Simulation summary

BiSbSeTe2 in Cm, no. 8; r²SCAN; mean interatomic distance between selenium and its 3 nearest neighbouring atoms 2.937 angstrom